DD-RSH-CAM gives lead incorporated on the titanium sublattice in rutile TiO2 (P4_2/mnm, no. 136) a shortest Pb–O separation, defect charge 0 of 2.11 Å, a displacement of Pb from the lattice site in charge state 0 of 0.00 Å, a shortest Pb–O separation, defect charge -2 of 2.27 Å and a displacement of Pb from the lattice site in charge state -2 of 0.01 Å.